Calculated properties

PET-OMat-S (machine-learned potential) gives GaScMg in No. 194 an enthalpy of formation of -0.42 eV per atom.
vdW-DF2 predicts that MgB₂F₈ in No. 12 has an enthalpy of formation of -3.23 eV per atom.
TM predicts that Tl₂GaZr in No. 139 has an enthalpy of formation of -0.13 eV per atom.
PET-MAD-S 1.6 (machine-learned potential) gives In₂Au₅Ag in No. 139 an enthalpy of formation of -0.10 eV per atom.
rVV10 gives TlTaF6 in R-3m an enthalpy of formation of -3.08 eV per atom.
PBEsol gives PdCoTi₄ in No. 65 an enthalpy of formation of -0.36 eV per atom.
r²SCAN gives TaAlSr₂O₆ in No. 123 an enthalpy of formation of -3.35 eV per atom.
optB86b-vdW predicts that V₃TiC₄ in No. 25 (remark: doubtful: it includes the strain energy of another functional's geometry) has an enthalpy of formation of -0.01 eV per atom.
vdW-DF3-opt1 predicts that NaCdP in P63/mmc has an enthalpy of formation of -0.29 eV per atom.
HSE06 predicts that VHfCa₂N₄ in No. 10 (remark: doubtful: a missing or small moment may come from starting with too little spin, or none) has an enthalpy of formation of -1.23 eV per atom.
SG4 predicts that Ca₂N₂Cl in No. 15 (remark: doubtful: it includes the strain energy of another functional's geometry) has an enthalpy of formation of -1.20 eV per atom.
r²SCAN gives BiAgLi₂Cl₆ in No. 146 an enthalpy of formation of -1.42 eV per atom.
r²SCAN predicts that Ga₂InP₂As in No. 1 has an enthalpy of formation of -0.44 eV per atom.
SevenNet-0 (machine-learned potential) predicts that PdLi₂O₃ in No. 12 has an enthalpy of formation of -1.28 eV per atom.
PBEsol predicts that AlTiSr₂O₆ in No. 225 has an enthalpy of formation of -2.99 eV per atom.
rVV10 gives In₄SSe₃Te₂ in No. 160 an enthalpy of formation of -0.38 eV per atom.